DFT results

compound & space group & method & remark & mixing enthalpy with respect to Pm$\bar{3}$m ScRh and Pm$\bar{3}$m ScAg [meV atom⁻¹] \\
\hline
Sc$_2$AgRh & P4/mmm & WC & doubtful: it includes the strain energy of another functional's geometry & 52.80 \\